{"formula": "cubic Sc₂O₃", "sg": "Ia3̄", "case": "Al_Sc-Zr_Sc, charge state +1, on the Sc site with 6 O neighbors at 2.12 Å and the Sc site with 6 O neighbors at 2.08–2.16 Å", "xc": "r2SCAN", "remark": "such values missed their lab check, which had only other elements", "initial-state ΔBE(Sc 2p) vs. defect-free crystal (single atom at r = 3.7 Å from defect center) [eV]": 0.20, "initial-state ΔBE(Sc 2p) vs. defect-free crystal (single atom at r = 3.8 Å from defect center) [eV]": 0.34, "initial-state ΔBE(Sc 2p) vs. defect-free crystal (single atom at r = 4.3 Å from defect center) [eV]": 0.19, "initial-state ΔBE(Sc 2p) vs. defect-free crystal (single atom at r = 4.5 Å from defect center) [eV]": 0.17, "initial-state ΔBE(Sc 2p) vs. defect-free crystal (single atom at r = 5.2 Å from defect center) [eV]": 0.31}